DFT results

Pt2AgIn (P4/mmm) by PBEsol -> elastic Debye temperature 266.8 K
Rb2P3 (Fmmm), on the lattice of Rb2As3 by PBE -> elastic Debye temperature 147.6 K
Mg2CdZnS4 (P3m1), on the lattice of Mg2CdZnSe4 by PBEsol -> elastic Debye temperature 304.0 K
NaAgTe (P4/nmm) by PBE -> elastic Debye temperature 163.9 K
InBi (F-43m) by LDA -> elastic Debye temperature 147.7 K; vs experiment: InBi (B10 tetragonal, P4/nmm): Debye temperature 140 K (calorimetric, low-temperature limit)
IrNi (P4/mmm) by PBEsol -> elastic Debye temperature 422.0 K
TiSiO4 (Cmmm), on the lattice of HfSiO4 by PBE -> elastic Debye temperature 812.6 K
Li2TaNbO6 (R-3) by PBEsol -> elastic Debye temperature 609.0 K